{"formula": "α-cristobalite SiO2(101) with 4.9 single silanols per nm²", "case": "band of the symmetric C-H stretch of CH3 bonded to N (6 modes per cell) at the reacting site after the step Zn-O-H* + Hf(NMe2)4 → Zn-O-Hf(NMe2)3* + HNMe2 (earlier: ZnMe2 binds at O-H and loses Me as CH4, then H2O replaces the grafted group's Me with OH, releasing CH4), 1.6 nm² cell", "xc": "PBEsol", "remark": "not checked against measurements; the product may have lower forms", "out-of-plane IR intensity per cell [km/mol]": 140}